## Re₃Si in Fm-3m, #225
LDA results
bulk elastic modulus: 345 GPa

## ZrRhPdCu in Pmmm, #47
PET-OMat-S (machine-learned potential) results
bulk elastic modulus: 170 GPa

## FeCoPt in Pnma, #62
PBEsol results
bulk elastic modulus: 229 GPa

## SrGeF₆ (strontium hexafluorogermanate) in Fm-3m, #225
PBEsol+D3(BJ)-ATM results
bulk elastic modulus: 56 GPa

## Sn₆GeSi₃ in R3m, #160
PET-OMAD-S (machine-learned potential) results
bulk elastic modulus: 51 GPa

## TiFeRhGe in F-43m, #216, same cell size and shape as MnFeRhGe
r2SCAN results
bulk elastic modulus: 253 GPa

## CaSnTeO6 in P312
MACE-MPA-0 (machine-learned potential) results
bulk elastic modulus: 96 GPa

## Mn₆Si in R-3m, #166
SevenNet-l3i5 (machine-learned potential) results
bulk elastic modulus: 196 GPa

## CSe2 in Pa-3
PET-OMat-S+D3(BJ) (machine-learned potential) results
bulk elastic modulus: 9 GPa

## In₅BN₅As in Cm, #8
SevenNet-0 (machine-learned potential) results
bulk elastic modulus: 82 GPa

## Heusler Co2FeGe in Fm-3m
HSEsol results
bulk elastic modulus: 219 GPa

## FePdNi₆ in P4/mmm, #123
r2SCAN results
bulk elastic modulus: 207 GPa

## Ir₄Ru₅ in I4/mmm, #139
PET-OMat-S (machine-learned potential) results
bulk elastic modulus: 312 GPa

## SrZnBiH in P3m1, #156
PBEsol results
bulk elastic modulus: 43 GPa

## Cr₄MgGa in P4/nmm, #129
PBEsol results
remark: not the ground state; doubtful
bulk elastic modulus: 140 GPa

## pseudocubic cadmium indium selenide, same cell size and shape as MgIn₂Se₄
PBEsol results
bulk elastic modulus: 35 GPa

## Co₇Cu in Fm-3m, #225
BEEF-vdW results
bulk elastic modulus: 183 GPa

## NbWMo6 in P4/mmm
PET-OMat-S (machine-learned potential) results
bulk elastic modulus: 245 GPa

## VNiSi in P63/mmc
r2SCAN results
bulk elastic modulus: 219 GPa

## ThTeF2 in Pmmn
SevenNet-l3i5 (machine-learned potential) results
remark: doubtful: it relaxed to a cell whose proportions differ from the given one's by over 8%
bulk elastic modulus: 92 GPa

## Cd5ZnS5Se in Cm
Stillinger-Weber (force field) results
bulk elastic modulus: 63 GPa

## Mg₂AgGaTe₃Se in Cm, #8
SevenNet-0 (machine-learned potential) results
bulk elastic modulus: 38 GPa

## MoCr₄In in F-43m, #216
HSEsol results
bulk elastic modulus: 259 GPa

## CuSn₂ in Fm-3m, #225, same cell size and shape as IrSn₂
HSE12s results
bulk elastic modulus: 88 GPa

## La₂HfSn₂ in Immm, #71
r2SCAN results
bulk elastic modulus: 67 GPa

## Cs2Ca2H2Cl3F in Cmcm
SevenNet-0+D3(BJ) (machine-learned potential) results
bulk elastic modulus: 29 GPa

## Y₄CoIrPd in P2/m, #10
r2SCAN results
bulk elastic modulus: 89 GPa

## Ca₂FeO₃Br in P4/nmm, #129
r²SCAN+D3(BJ) results
remark: not the ground state
bulk elastic modulus: 55 GPa

## BaTiSe₃ (barium titanium selenide) in P3m1, #156
SevenNet-l3i5 (machine-learned potential) results
bulk elastic modulus: 48 GPa

## Au₃VSSe₃ in R3m, #160
PBEsol results
bulk elastic modulus: 38 GPa

## RhGeS in P2₁/c, #14
PET-MAD-S 1.6 (machine-learned potential) results
bulk elastic modulus: 127 GPa

## FeP₂S₄ in C2/m, #12
PBEsol results
bulk elastic modulus: 47 GPa